First-principles data

## RuCaO₄ [I4₁/amd, no. 141], at 300 kelvin
DFT (r2SCAN) results
50% quantile of the κ_L-weighted phonon frequency distribution for a 100 nm grain size: 66 1/cm
90% quantile of the κ_L-weighted phonon frequency distribution for a 100 nm grain size: 189 1/cm

## Sc3IrO6 [R-3], at 300 K
DFT (r2SCAN) results
50% quantile of the κ_L-weighted phonon frequency distribution for a 100 nm grain size: 89 1/cm
90% quantile of the κ_L-weighted phonon frequency distribution for a 100 nm grain size: 267 1/cm